DFT results

Ca5MgTe4S2 (C2/m) / r²SCAN+D3(BJ) (remark: doubtful: it includes the strain energy of another functional's geometry) / E_mix (ref. Ca₅MgS₆ and Ca₅MgTe₆, both C2/m): 54.25 meV/atom
Ca5MgTe5S (Cm) / HSE06 (remark: doubtful: it includes the strain energy of another functional's geometry) / E_mix (ref. Ca₅MgS₆ and Ca₅MgTe₆, both C2/m): 31.70 meV/atom